Within RPBE on rescaled rev-vdW-DF2 geometries, Mg_Ta in ε-TaN(10$\bar{1}$1) (N termination, site depth 3.7 Å) (remark: the same calculation in rev-vdW-DF2 missed its lab check on pure metals) is found to have a substitution energy (Mg taken from solid Mg, Ta returned to solid Ta) of 1.15 eV.
Within PBEsol on r2SCAN geometries, an Sn atom occupying an Ir site in amorphous Ir$_{45}$Ta$_{55}$ (average over sites) (remark: not checked against measurements; a learned potential made the glass; only 2 sites gave a value) is found to have a substitution energy (against bulk Sn and bulk Ir) of 1.29 eV.
Within rev-vdW-DF2, a single Ru-for-Ti substitution 3.1 Å under the mixed Si–Ti termination of TiSi(210) (axes b < c < a) (remark: this method missed its lab check on pure metals) is found to have a substitution energy (Ru taken from solid Ru, Ti returned to solid Ti) of 1.31 eV and a segregation energy (from the like site 5.1 Å deep, negative if this site is favored) of -0.06 eV.
Within BEEF-vdW on rescaled rev-vdW-DF2 geometries, Sc in place of one Al atom in the top plane of the Al-terminated γ-TiAl(110) surface (indices of the four-atom cell) (remark: the same calculation in rev-vdW-DF2 missed its lab check on pure metals) is found to have a substitution energy (Sc taken from solid Sc, Al returned to solid Al) of 0.19 eV and a segregation energy (from the like site 5.5 Å deep, negative if this site is favored) of -1.37 eV.
Within RPBE on rescaled rev-vdW-DF2 geometries, a single Ga-for-Si substitution 3.3 Å under the mixed Ni–Si termination of NiSi(010) (c > a > b cell setting) (remark: the same calculation in rev-vdW-DF2 missed its lab check on pure metals) is found to have a substitution energy (Ga taken from gaseous GaH3 minus 3/2 H2, Si returned to solid Si) of -0.89 eV and a segregation energy (from the like site 5.0 Å deep, negative if this site is favored) of -0.05 eV.
Rh substituting for one Nb atom at a depth of 4.6 Å in Nb(110) was studied in r2SCAN+rVV10 on rescaled rev-vdW-DF2 geometries (remark: the same calculation in rev-vdW-DF2 missed its lab check on pure metals), where its substitution energy (Rh taken from solid Rh, Nb returned to solid Nb) equals -1.47 eV.
Within BEEF-vdW on rescaled rev-vdW-DF2 geometries, a single Ga-for-Ti substitution 3.8 Å under the mixed Si–Ti termination of Ti$_{5}$Si$_{3}$(0001) (remark: the same calculation in rev-vdW-DF2 missed its lab check on pure metals; run without spin, though it may be magnetic) is found to have a substitution energy (Ga taken from gaseous GaH3 minus 3/2 H2, Ti returned to solid Ti) of 0.25 eV.
an Au atom occupying an Ru site in amorphous Ru$_{72}$B$_{28}$ (average over sites) was studied in DFT-r2SCAN (remark: not checked against measurements; a learned potential made the glass), where its substitution energy (against bulk Au and bulk Ru) equals 1.14 eV.
Nb in place of one Al atom 2.1 Å below the Al/Ru-terminated RuAl(110) surface was studied in BEEF-vdW on rescaled rev-vdW-DF2 geometries (remark: the same calculation in rev-vdW-DF2 missed its lab check on pure metals), where its substitution energy (Nb taken from solid Nb, Al returned to solid Al) equals -0.17 eV and its segregation energy (from the like site 4.2 Å deep, negative if this site is favored) equals -0.06 eV.
Within DFT-r2SCAN, an Y atom occupying an Ni site in amorphous Ni$_{50}$Ta$_{50}$ (average over sites) (remark: not checked against measurements; a learned potential made the glass; only 2 sites gave a value) is found to have a substitution energy (against bulk Y and bulk Ni) of 2.60 eV.
Within RPBE on rescaled rev-vdW-DF2 geometries, Nb substituting for one Ru atom at a depth of 4.2 Å in Ru(0001) (remark: the same calculation in rev-vdW-DF2 missed its lab check on pure metals) is found to have a substitution energy (Nb taken from solid Nb, Ru returned to solid Ru) of -0.49 eV.
B on Ti's site in amorphous Ti38B25N37 (mean over sites) was studied in DFT-r2SCAN (remark: not checked against measurements; a learned potential made the glass), where its substitution energy (against bulk B and bulk Ti) equals 3.23 eV.
Within RPBE on rescaled rev-vdW-DF2 geometries, Sc substituting for one Pd atom at a depth of 3.9 Å in Pd(100) (remark: the same calculation in rev-vdW-DF2 missed its lab check on pure metals) is found to have a substitution energy (Sc taken from solid Sc, Pd returned to solid Pd) of -3.61 eV.
Within PBEsol on r2SCAN geometries, an P atom occupying an Ta site in amorphous Ta$_{50}$N$_{32}$O$_{18}$ (average over sites) (remark: not checked against measurements; a learned potential made the glass) is found to have a substitution energy (against bulk P and bulk Ta) of 1.14 eV.
H in place of one Ti atom 4.2 Å below the Si-terminated C49-TiSi2(021) surface (axes a < c < b, H sits at the side of the vacancy, whose formation is included) was studied in BEEF-vdW on rescaled rev-vdW-DF2 geometries (remark: the same calculation in rev-vdW-DF2 missed its lab check on pure metals; the real surface would probably be partly covered by its own adatoms), where its substitution energy (H taken from gaseous ½ H2, Ti returned to solid Ti) equals 4.01 eV and its segregation energy (from the like site 4.5 Å deep, negative if this site is favored) equals 0.09 eV.
an Na atom occupying an Ni site in amorphous Ni$_{55}$W$_{45}$ (average over sites) was studied in DFT-r2SCAN (remark: not checked against measurements; a learned potential made the glass), where its substitution energy (against bulk Na and bulk Ni) equals 3.30 eV.
Within RPBE on r2SCAN geometries, an B atom occupying an Ni site in amorphous Ni$_{55}$W$_{45}$ (average over sites) (remark: not checked against measurements; a learned potential made the glass) is found to have a substitution energy (against bulk B and bulk Ni) of 0.06 eV.
Within rev-vdW-DF2, Br in place of one Mo atom 4.6 Å below the Mo/Si-terminated tetragonal MoSi2(110) surface (Br relaxes off the site) (remark: this method missed its lab check on pure metals) is found to have a substitution energy (Br taken from gaseous HBr minus ½ H2, Mo returned to solid Mo) of 6.97 eV.
an Nb atom occupying an Ta site in amorphous Ta$_{4}$N (average over sites) was studied in DFT-r2SCAN (remark: not checked against measurements; a learned potential made the glass), where its substitution energy (against bulk Nb and bulk Ta) equals -0.01 eV.
Within RPBE on r2SCAN geometries, an Pd atom occupying an Ta site in amorphous Ru$_{37}$Ta$_{37}$N$_{26}$ (average over sites) (remark: not checked against measurements; a learned potential made the glass; only 2 sites gave a value) is found to have a substitution energy (against bulk Pd and bulk Ta) of 1.86 eV.
Within BEEF-vdW on rescaled rev-vdW-DF2 geometries, a ferromagnetic Ni(100) slab with one Pt-for-Ni substitution 1.7 Å below the surface (remark: the same calculation in rev-vdW-DF2 missed its lab check on pure metals) is found to have a substitution energy (Pt taken from solid Pt, Ni returned to ferromagnetic solid Ni) of -0.10 eV and a segregation energy (from the like site 5.2 Å deep, negative if this site is favored) of 0.03 eV.
Within RPBE on r2SCAN geometries, an Be atom occupying an Ir site in amorphous Ir$_{45}$Ta$_{55}$ (average over sites) (remark: not checked against measurements; a learned potential made the glass; only 2 sites gave a value) is found to have a substitution energy (against bulk Be and bulk Ir) of 0.71 eV.
Ta substituting for one Si atom at a depth of 5.3 Å in Si-terminated ZrSi$_{2}$(021) (axis convention c < a < b, Ta does not stay on the substitutional site) was studied in BEEF-vdW on rescaled rev-vdW-DF2 geometries (remark: the same calculation in rev-vdW-DF2 missed its lab check on pure metals), where its substitution energy (Ta taken from solid Ta, Si returned to solid Si) equals 2.76 eV.
Within r2SCAN+rVV10 on rescaled rev-vdW-DF2 geometries, Nb substituting for one Mo atom at a depth of 3.0 Å in Mo(100) (remark: the same calculation in rev-vdW-DF2 missed its lab check on pure metals) is found to have a substitution energy (Nb taken from solid Nb, Mo returned to solid Mo) of -0.40 eV and a segregation energy (from the like site 4.6 Å deep, negative if this site is favored) of -0.18 eV.
Co/Si-terminated CoSi$_{2}$(110) with one Co atom 1.9 Å below the surface replaced by Ta (off-site relaxation of Ta) was studied in RPBE on rescaled rev-vdW-DF2 geometries (remark: the same calculation in rev-vdW-DF2 missed its lab check on pure metals; metastable, as the impurity lies lower away from the site), where its substitution energy (Ta taken from solid Ta, Co returned to ferromagnetic solid Co) equals 1.80 eV.
Within r2SCAN+rVV10 on rescaled rev-vdW-DF2 geometries, Nb in place of one Ir atom in the top plane of the stepped Ir(211) surface (remark: the same calculation in rev-vdW-DF2 missed its lab check on pure metals) is found to have a substitution energy (Nb taken from solid Nb, Ir returned to solid Ir) of -1.93 eV and a segregation energy (from the like site 4.6 Å deep, negative if this site is favored) of 0.05 eV.
Within RPBE on rescaled rev-vdW-DF2 geometries, Rh in place of one Ru atom 4.2 Å below the Ru/Si-terminated CsCl-type RuSi(110) surface (remark: the same calculation in rev-vdW-DF2 missed its lab check on pure metals) is found to have a substitution energy (Rh taken from solid Rh, Ru returned to solid Ru) of -0.08 eV.
Within RPBE on r2SCAN geometries, an Zn atom occupying an Cu site in amorphous Cu$_{50}$Zr$_{50}$ (average over sites) (remark: not checked against measurements; a learned potential made the glass) is found to have a substitution energy (against bulk Zn and bulk Cu) of -0.07 eV.
Zr in place of one Cu atom in the top plane of the Cu(111) surface was studied in rev-vdW-DF2 (remark: this method missed its lab check on pure metals), where its substitution energy (Zr taken from solid Zr, Cu returned to solid Cu) equals 0.23 eV and its segregation energy (from the like site 4.1 Å deep, negative if this site is favored) equals -0.24 eV.
an Hf atom occupying an Ru site in amorphous Ru$_{80}$P$_{20}$ (average over sites) was studied in RPBE on r2SCAN geometries (remark: not checked against measurements; a learned potential made the glass), where its substitution energy (against bulk Hf and bulk Ru) equals -1.56 eV.
Within RPBE on r2SCAN geometries, an Ti atom occupying an W site in amorphous Ni$_{55}$W$_{45}$ (average over sites) (remark: not checked against measurements; a learned potential made the glass; only 1 site gave a value) is found to have a substitution energy (against bulk Ti and bulk W) of -0.74 eV.
substitutional Si replacing one N atom at a depth of 4.3 Å beneath the TiN(100) surface was studied in BEEF-vdW on rescaled rev-vdW-DF2 geometries (remark: the same calculation in rev-vdW-DF2 missed its lab check on pure metals; run without spin, though it may be magnetic), where its substitution energy (Si taken from solid Si, N returned to gaseous NH3 minus 3/2 H2) equals 5.62 eV.